Calculated properties

When InP:Cd (F-43m, N_Cd = 6.1×10²⁰ cm⁻³, 3.12% of In sites) (neutral dopant repeated periodically, cell clamped at the dopant-free r2SCAN+rVV10 lattice, SO coupling ignored) is calculated with r²SCAN (remark: the same calculation in HSE06 missed its lab check), the calculated ΔEg on doping (host-like band edges) is -0.018 eV.
We ran PBE0-D3(BJ)//ωB97X-D3(BJ) on an intermediate of the gas-phase ligand exchange AlF3 + BH3 → AlHF2 + BH2F (singlet, with both the old and the new bonds) (remark: not checked against measurements) and found that its enthalpy minus the summed enthalpies of the isolated reactants, all at 298 K is -94.9 kJ mol⁻¹.
When an O atom (bonded to 2 In and 1 Zn; 2.10 Å from the defect) at interstitial H (charge +1; as a hydroxyl; nearest metals Zn at 2.2 Å, Ga at 2.5 Å, In at 2.6 Å, In at 2.9 Å and In at 2.9 Å) in non-crystalline In–Ga–Zn oxide with [In]:[Ga]:[Zn] = 3:1:2 is calculated with LAK on r2SCAN geometries (remark: such values missed their lab check; a learned potential made the glass), the ¹⁷O quadrupole coupling C_Q (eQV_zz/h) is 3.76 MHz.
When the elementary step SiH2F* + * → SiHF* + H* on Mo(111) is calculated with rev-vdW-DF2 (remark: not checked against measurements), the reaction energy for separately adsorbed reactants and products is -0.14 eV.
We ran transition-state theory on r2SCAN+rVV10 on the reaction O-H* + O-AlMe(OiPr)* → (O)2Al(OiPr)* + CH4 (later ligand exchange; following O-H* + AlMe2(OiPr) → O-AlMe(OiPr)* + CH4; the grafted Al is bonded to two O of the surface) on amorphous InGaZnO4 with 6.9 OH per nm² (1.16 nm² cell) (remark: this method missed its lab check on barriers; one patch of a glass that a learned potential made) and found that its log10 of the rate constant in s⁻¹ at 100 °C is -16.4, its log10 of the rate constant in s⁻¹ at 200 °C is -10.3, its log10 of the rate constant in s⁻¹ at 300 °C is -6.3 and its log10 of the rate constant in s⁻¹ at 400 °C is -3.5.
When the Langmuir–Hinshelwood step cyclo[C(CCH)CHCH(O)CHCH](a) + O(a) → cyclo[C(CC)CHCH(O)CHCH](a) + OH(a) over Ru(10-11) is calculated with r2SCAN+rVV10//rev-vdW-DF2 (remark: not checked against measurements), the reaction energy for separately adsorbed reactants and products is 0.44 eV.
We ran r²SCAN on a Ga atom (bonded to 4 O; 3.67 Å from the defect) at an O vacancy (charge 0; the missing O was bonded to 1 In, 1 Ga and 1 Zn; nearest metals Zn at 1.7 Å, In at 1.8 Å, Ga at 2.4 Å, Zn at 2.9 Å and In at 3.2 Å) in amorphous In-Ga-Zn oxide (In:Ga:Zn = 2:1:2) (remark: not checked against measurements; a learned potential made the glass; with the core hole its sign may differ) and found that its ΔEB(Ga 1s, initial state) with respect to the pristine-film Ga average is -0.14 eV and its initial-state ΔBE(Ga 1s) vs. the same atom without the defect is 0.16 eV.
When wurtzite GaN (P63mc) is calculated with GGA-PBEsol, the lattice parameter a is 3.181 Å and the lattice parameter c is 5.182 Å. Experiment gives it a = 3.19, c = 5.177 Å (hexagonal, polycrystal, powder X-ray diffraction).
We ran RPBE on rescaled rev-vdW-DF2 geometries on near-surface diffusion of C away from the bulk in Al/Co-terminated CoAl(110) (1.5 C atoms/nm², from the most stable subsurface site within 2.15 Å of the surface to the most stable surface site) (remark: not checked against measurements) and found that its overall energy barrier without zero-point correction is 0.53 eV.
When the reaction Zr-O + H2O → Zr-OH + H-O of one molecule with one Zr-O bond in non-crystalline ZrO2 (TS for attack on Zr with 6 O ligands, at one bond of length 1.99 Å selected for a low transition state, leaving O attached to 2 Zr at 119° relative to the bond) is calculated with r2SCAN+rVV10 (remark: a learned potential made the glass; other bonds change too; the attacked bond doesn't fully break), the Bader atomic charge Q of the attacked zirconium centre is 2.62 e, the net atomic charge of the leaving O from Bader analysis is -1.29 e, the net atomic charge of the molecule's O from Bader analysis is -1.36 e and the Bader charge on the transferred H atom is 0.65 e.
When an isolated neutral O–Ar atom pair (lowest-lying state found, measured from the free-atom dissociation limit) is calculated with scalar-relativistic Hartree-Fock (remark: not checked against measurements), the interatomic potential energy U(r) at r = 0.1 Å is 10688.3 eV, the interatomic potential energy U(r) at r = 0.125 Å is 7512.2 eV, the interatomic potential energy U(r) at r = 0.15 Å is 5553.5 eV, the interatomic potential energy U(r) at r = 0.2 Å is 3301.5 eV, the interatomic potential energy U(r) at r = 0.25 Å is 2086.9 eV and the interatomic potential energy U(r) at r = 0.3 Å is 1384.3 eV.
When a C atom (bonded to 3 H and Al, and to Hf of the surface) of intact adsorbed AlMe3 on non-crystalline HfO2 carrying 6.7 OH per nm² of surface (θ = 0.84 nm⁻²) is calculated with r2SCAN+rVV10 (remark: one small patch, and a learned potential made the glass; a bond of the surface opens), the C-H bond length (min) is 1.09 Å, the max. C-H bond distance is 1.10 Å, the r(C-Al) is 2.07 Å, the distance from adsorbate C to the bonded surface Hf atom is 2.71 Å and the vertical distance above the highest heavy atom of the adsorbate-free surface is 1.0 Å.
When the reaction SiH2CH3* + H* → SiH2* + CH4(g) (elimination from an adsorbed fragment; the group's CH3 leaves with the other site's H) at two bonded surface atoms (Si-SiH2CH3 and Si-H) on otherwise H-covered Si(110) (1.25 nm² cell) is calculated with HSE06-D3(BJ)//r2SCAN+rVV10 with a CCSD(T) cluster correction (remark: not checked against measurements; the path's product lies well above the lowest), the reverse energy barrier from the product state before desorption is 0.58 eV.
When an In atom (bonded to 4 P at 2.53 Å; 2.1 Å into the In0.5Ga0.5P from the interface) in a stack of pseudomorphic In0.5Ga0.5P on GaAs(001) is calculated with r2SCAN ΔSCF on HSE06 geometries (remark: atoms' shifts narrowly missed their lab check; one small model of the interface; the alloy is an ordered stand-in), the core-level shift (CLS) of In 3d from its mean binding energy at interior sites of the In0.5Ga0.5P is -0.01 eV.
When the gas-phase reaction SbH2(vinyl) → SbH + C2H4 is calculated with ωB97M(2)//PBE0-D3(BJ) (remark: not checked against measurements; the products need a change of spin), the enthalpy of activation at 298 K (one step) is 146.8 kJ mol⁻¹.
We ran scalar-relativistic r2SCAN on an isolated pair of neutral Co and Bi atoms (lowest electronic state found, spin-unrestricted) and found that its number of excess majority-spin electrons at a distance of 0.8 Å is 2, its number of excess majority-spin electrons at a distance of 0.9 Å is 2, its number of excess majority-spin electrons at a distance of 1 Å is 2, its number of excess majority-spin electrons at a distance of 1.1 Å is 2, its number of excess majority-spin electrons at a distance of 1.2 Å is 2 and its number of excess majority-spin electrons at a distance of 1.3 Å is 2.
We ran HSE06 on r2SCAN geometries on a Ga atom (neighbours O at 1.80, 1.84 and 1.90 Å; nearest metal Ga at 2.61 Å; 3.78 Å from the defect) at an O vacancy holding one H (charge 0; as H on metal; the missing O was bonded to 3 Ga; nearest metals Ga at 1.7 Å, Ga at 1.8 Å, Ga at 2.4 Å, Ga at 3.0 Å and Ga at 3.2 Å) in amorphous Ga2O3 (a-Ga2O3) (remark: not checked against measurements; a learned potential made the glass; this method's Ga and In couplings were 30 to 70% too small in two measured radicals; the isotropic part lacks core polarization; this form is never the stable one in HSE06) and found that its isotropic ⁶⁹Ga hyperfine interaction A_iso is 1184 MHz, its ⁶⁹Ga hyperfine tensor principal component with the smallest absolute value is 1118 MHz, its principal ⁶⁹Ga hyperfine coupling constant of intermediate magnitude is 1124 MHz and its principal value of A(⁶⁹Ga) with the largest magnitude is 1309 MHz.
When the formation of CoHCl(CO)2(NO) from Co(CO)2(NO) and HCl by gas-phase oxidative addition is calculated with transition-state theory with Eckart tunneling on ωB97M-V//ωB97X-D3(BJ) (remark: this method missed its lab check on rates; spin-contaminated; may be far slower at low pressure), the decadic logarithm of the fraction of reactive collisions in the infinite-pressure limit at 100 °C is -7.1, the decadic logarithm of the fraction of reactive collisions in the infinite-pressure limit at 200 °C is -6.5, the decadic logarithm of the fraction of reactive collisions in the infinite-pressure limit at 300 °C is -6.0 and the decadic logarithm of the fraction of reactive collisions in the infinite-pressure limit at 400 °C is -5.7.
We ran PBE0-D3(BJ)//ωB97X-D3(BJ) on the gas-phase dissociation SiH3(hmds) → SiH2(hmds) + H (hmds: bis(trimethylsilyl)amido) (remark: not checked against measurements) and found that its bond dissociation energy at 0 K is 3.66 eV.
We ran r2SCAN-D4/SMD//B3LYP-D4 with no outer waters on the conversion of aqueous [Cd(H2O)7]²⁺ to [Cd(C2H2N3)(H2O)5]⁺ with uptake of one C2H2N3⁻ and loss of 2 H2O (ligand, in any protonation state: 1,2,4-triazole) (remark: the same calculation in ωB97M-V/SMD missed its lab check; the method's mean absolute error on like measurements is 8.8 log units) and found that its log10 of the complex formation constant at 25 °C is 9.5.
When Ga-As bond breaking by H2O in the water-solvated Ga(OH)2(H2O)-AsH2 cluster model of GaAs (2 extra explicit H2O, pure water, hydrolysis reaction) is calculated with ωB97M-V/SMD//B3LYP-D4 (remark: this method missed its lab check; in ωB97M-V/SMD it lies below a neighboring minimum, so is no barrier from that side; includes the metal's uptake of water; the metal may hold too few waters), the relative free energy of TS2 at 25 °C (Ga-As cleavage, separated reactants taken as zero) is 25.7 kJ mol⁻¹.
When CaCu5 (P6/mmm) ((10-11) top surface, current along [-12-10], single crystal with fully diffuse surfaces) is calculated with r2SCAN + a Boltzmann size-effect model (remark: not checked against measurements; its bulk resistivity comes from a calculation that missed its lab check), the electrical resistivity at T = 295 K for a square cross-section interconnect line with 5 nm width is 26.8 μΩ-cm, the electrical resistivity at T = 295 K for a square cross-section interconnect line with 10 nm width is 17.2 μΩ-cm and the electrical resistivity at T = 295 K for a square cross-section interconnect line with 20 nm width is 12.3 μΩ-cm.
When the Ge–vacancy complex (Ge_Al–V_Al) in sapphire (alumina) (charge +1, spin 3/2, about C3 symmetry, nucleus: Al with 6 O at 1.84 to 1.99 Å, 1.87 Å from the atom with the most spin, mean of 3 alike) is calculated with DD-PBE0 on HSE06 geometries (remark: a state with opposed spins is lower; the ground state is unsure), the ²⁷Al nuclear quadrupole coupling constant (NQCC) is -2.13 MHz and the spin-up minus spin-down electron count in the atom's Voronoi cell is -0.005 electrons.
We ran DFT-LDA on ZrO2 (polar orthorhombic Pca2₁) doped with B on 6.25% of the cation sublattice and charge-balanced by vacancies on 1.56% of O sites (mechanically free, single Zr30B2O63 SQS, monodomain, long axis as 1, polarization as 3, sign of P taken from the fluorite reference) (remark: not checked against measurements) and found that its stiffness tensor element c11 is 363 GPa, its stiffness tensor element c22 is 354 GPa, its stiffness tensor element c33 is 347 GPa, its stiffness tensor element c23 is 131 GPa, its stiffness tensor element c13 is 130 GPa and its stiffness tensor element c12 is 153 GPa.
We ran LAK on r2SCAN geometries on an O atom (bonded to 1 In and 2 Ga; 2.99 Å from the defect) at an O vacancy holding one H (charge +1; as H on metal; the missing O was bonded to 1 In and 2 Ga; nearest metals Ga at 1.9 Å, In at 2.5 Å, Ga at 2.9 Å, Ga at 2.9 Å and Ga at 3.3 Å) in non-crystalline In–Ga–Zn oxide with [In]:[Ga]:[Zn] = 1:4:1 (remark: such values missed their lab check; a learned potential made the glass) and found that its ¹⁷O quadrupole coupling C_Q (eQV_zz/h) is 5.47 MHz.
When the gas-phase dissociative electron attachment e⁻ + PhNMe2 → Ph + NMe2⁻ (parent molecule: N,N-dimethylaniline) is calculated with B2GP-PLYP-D3(BJ)//ωB97X-D3(BJ) (remark: not checked against measurements), the Eth (thermochemical, 0 K) is 3.53 eV.
We ran ωB97M-V/C-PCM//B3LYP-D4 on the aqueous cleavage of the Si-O bond of C6H18O3Si3 (SMILES C[Si]1(C)O[Si](C)(C)[O:2][Si:1](C)(C)O1, between its mapped atoms) by water (3 additional explicit water molecules, pure water, direct pathway without an adduct) (remark: this method missed its lab check) and found that its free energy of the pre-reaction complex with respect to the isolated reactants at 25 °C is 35.4 kJ mol⁻¹, its ΔG(separated reactants → TS, 25 °C) for concerted Si–O bond formation and cleavage with 4 H transfers is 156.0 kJ mol⁻¹ and its product-complex free energy at 25 °C, referenced to the free reactants is 25.5 kJ mol⁻¹.
When anatase TiO2 co-doped with 1 Al and 1 Ta on Ti sites per 16 formula units (stress-free orthorhombic cell (Pmm2), most stable ordering examined, axes of the anatase prototype with a ≤ b) is calculated with GGA-PBEsol (remark: the same calculation in PBEsol on the r2SCAN+rVV10 structure missed its lab check), the ion-clamped dielectric constant in the a direction is 6.48, the electronic dielectric constant ε∞ along b is 6.48 and the ε∞ along c is 5.95.
We ran r2SCAN+rVV10 on anatase-phase TiO2 with 2 Ga substituted for Ti and 1 O atom removed in a cell of 16 formula units (space group P2/m, lowest-energy configuration sampled, fully relaxed at zero pressure) (remark: not checked against measurements) and found that its smallest unit-cell parameter is 3.734 Å, its intermediate lattice parameter is 3.809 Å, its largest unit cell length is 9.708 Å, its unit-cell volume per formula unit (V/Z) is 34.52 Å3 and its maximum atomic offset with respect to the ideal structure is 1.21 Å.
We ran rev-vdW-DF2//r2SCAN+rVV10 on the reaction NH3(g) + H* → NH2* + H2(g) (exchange with a surface group; the molecule's H atom bonds to the surface group's H atom, and the rest of the molecule stays on the surface) at a surface Al atom on otherwise clean AlN(10-10) (1.23 nm² cell) (remark: not checked against measurements; a higher saddle may lie on the way; the barrier may be largely the molecule's release from another site; the saddle covers only a later part of the step; the saddle may be that of another motion) and found that its Ea (relative to the adsorbed state) is 1.01 eV, its TS energy vs. separated reactants is -0.94 eV, its energy barrier of the reverse surface reaction, from adsorbed products is 0.04 eV and its overall energy barrier including desorption (largest rise from any state to a later one) is 1.19 eV.
When the reaction MoCl5 → MoCl4* + Cl* at a full inhibitor layer of 3-hexyne (bound by hexyne → C6H9* + ½ H2; 2.7 per nm²) on clean Cu(111) (lateral cell area: 1.48 nm²) is calculated with r2SCAN+rVV10 (remark: not checked against measurements; the inhibitors move aside, over an unknown barrier), the reaction energy before product desorption, relative to the separated reactants is -2.23 eV.
We ran GGA-PBEsol on Zn-Ti co-doped wurtzite AlN with 16.7% Zn and 16.7% Ti on the cation sites ((0001) film, εxx = εyy = -2%, single SQS cell (Al32Zn8Ti8N48), single ferroelectric domain) (remark: not checked against measurements) and found that its stiffness tensor element c11 is 342 GPa, its stiffness tensor element c12 is 160 GPa, its stiffness tensor element c13 is 127 GPa, its stiffness tensor element c33 is 331 GPa and its stiffness tensor element c44 is 79 GPa.